Computed values

Formula & Space group & Functional & Lu–Se nearest-neighbor distance [Å] & Rb–Se nearest-neighbor distance [Å] \\
\hline
LuRbSe2 & P6_3/mmc & r2SCAN+rVV10 & 2.82 & 3.38 \\